DFT results

With VASP (PBEsol with hybrid band edges), we obtain for gallium-doped germanium grown at 700 °C with a dopant concentration of 10^15.4 cm⁻³ (remark: an upper limit) a log10 of the compensating charge density in e/cm³ of 12.

With HSE06 defect energies in mass action, we obtain for WS2 (dopant: Nb, doping density: 10^20.68/cm³, growth: 950 °C at anion share 0.9) (remark: an upper limit) a log10 of the compensating charge density in e/cm³ of 12.

With VASP (PBEsol with hybrid band edges), we obtain for Cu2O (dopant: Sr, doping density: 10^15.8/cm³, growth: 620 °C at anion share 0.8) a log10 of the compensating charge density in e/cm³ of 18.14.

Calculations on GaAs doped to 10^17 cm⁻³ with beryllium, grown at 650 °C in 10^−1 bar of hydrogen with the anion chemical potential a fraction 0.4 of the way from the anion-poor to the anion-rich limit, and subsequently annealed at 550 °C with HSE (33% exact exchange) defect energies in mass action (remark: an upper limit) yield a log10 of the compensating charge density in e/cm³ of 12.

Calculations on GaSb (dopant: Zn, doping density: 10^18.77/cm³, growth: 520 °C at anion share 0.5) with HSE (33% exact exchange) defect energies in mass action (remark: an upper limit) yield a log10 of the compensating charge density in e/cm³ of 12.

Calculations on SnS (dopant: Na, doping density: 10^18.2/cm³, growth: 275 °C at anion share 1) with VASP (PBEsol with hybrid band edges) (remark: an upper limit) yield a log10 of the compensating charge density in e/cm³ of 12.

Calculations on ZnTe (dopant: P, doping density: 10^17/cm³, growth: 700 °C at anion share 0.4) with our DFT code (r²SCAN) (remark: an upper limit) yield a log10 of the compensating charge density in e/cm³ of 12.